First-principles data

Formula  Space group  Case  Functional  Remark  Result  experiment
Ca6Zn2O  P21/c  -  r²SCAN+rVV10  -  elongation of the equilibrium morphology 1.02; flatness of the crystal's equilibrium form 1.06; area fraction of the dominant facet family in the Wulff shape 13 %; weighted surface energy γ̄ (Wulff shape) 0.706 J m-2; ΔE_f (5 nm particle) -0.622 eV/atom; sphericity (Wulff construction) 0.96  -
Mo₄N₃  C2/m, no. 12  -  r2SCAN meta-GGA  -  K_0 332 GPa  -
TlBO₃  R3̄c, no. 167  -  HSE06 hybrid DFT  -  formation energy from the elements -1.6 eV/atom  -
PrAgAl  Pnma  -  r2SCAN meta-GGA  -  formation energy from the elements -0.4 eV/atom  -
TiFe₅  F4̄3m, no. 216  elements: metals  r2SCAN meta-GGA  -  ΔE for the lowest-energy site swap of two unlike atoms 0.70 eV  -
Dy₄Se₇  Pc, no. 7  neutral Se vacancy (V(Se))  r2SCAN meta-GGA  4f moments left out  total magnetic moment change ΔM upon vacancy formation 0.00 μB  -
Y₃MgO  Pm3̄m, no. 221  -  r²SCAN+rVV10  -  K_0 75 GPa  -
Y8NiAl7O24  P-1  -  r²SCAN0  the magnetic order is undecided  net magnetic moment μ 0.0 μ_B/atom  -
hcp Ag  P63/mmc  (10-11) surface  r2SCAN meta-GGA  -  work function 4.2 eV  Ag (Fm-3m): work function = 4.52 eV
Bi₂Mg₄O₉  P3̄c1, no. 165  (101̄3)-oriented surface  r²SCAN+rVV10  -  γ_surf 1.6 J m-2  -
HfTiAl  P6₃/mmc, no. 194  (112̄0)-oriented surface  r2SCAN meta-GGA  on (11−20), with the saddle 0.59 eV below the gas  E_a(H₂O(g) dissociative adsorption, r2SCAN) 0.00 eV  -
Cu3Au-type Pd₃Pb  -  (111)-oriented surface  r2SCAN meta-GGA  on (111), with the saddle 0.42 eV below the gas  E_a(H₂S(g) dissociative adsorption, r2SCAN) 0.00 eV  -